First-principles data

PBE gives monoclinic Ag2CO3 (+1.2% shear strain between [100] and [010]) an electron effective mass of 0.74 m_e. LAK predicts that AuAg3 in P-6m2 has a density of states within about 0.2 eV of the Fermi level of 0.253 states/eV per atom and a mean Fermi velocity of 13.88 10⁵ m/s. PBEsol predicts that Ca3Ga8 in #71 (-1% biaxial strain in the (001) plane) has a volume of 20.4 Å³/atom. PBEsol gives ferberite (FeWO4) in #13 (no spin) (remark: doubtful: the average over energy may be far from the value at the Fermi level itself, and can even change the other way) a density of states within about 0.4 eV of the Fermi level of 0.621 states/eV per atom.